{"compound": "Sc₆GeSe₅", "space_group": "No. 12", "method": "r2SCAN", "formation energy from the elements [eV atom⁻¹]": -1.72}
{"compound": "Sr-Pd-In compound Sr₈Pd₂In", "space_group": "No. 12", "method": "r2SCAN", "formation energy from the elements [eV atom⁻¹]": -0.30}
{"compound": "Hf-Rh-Pd-Au compound HfRhPdAu", "space_group": "No. 47", "method": "r2SCAN", "formation energy from the elements [eV atom⁻¹]": -0.79}
{"compound": "SnSO₄", "space_group": "No. 14", "method": "r2SCAN", "formation energy from the elements [eV atom⁻¹]": -1.46, "observed": "SnSO4 (Pnma): formation enthalpy = -887 kJ/mol (298.15 K)"}
{"compound": "barium gold fluoride (BaAuF)", "space_group": "No. 63", "method": "r2SCAN+rVV10", "formation energy from the elements [eV atom⁻¹]": -2.41}
{"compound": "Yb-Au compound YbAu₃", "space_group": "No. 59", "method": "r2SCAN", "formation energy from the elements [eV atom⁻¹]": -0.68}
{"compound": "magnesium manganese fluoride (MgMnF₆)", "space_group": "No. 163", "method": "r2SCAN+U", "formation energy from the elements [eV atom⁻¹]": -3.04}
{"compound": "YRh2Ga5", "space_group": "Immm", "method": "r2SCAN", "formation energy from the elements [eV atom⁻¹]": -0.64}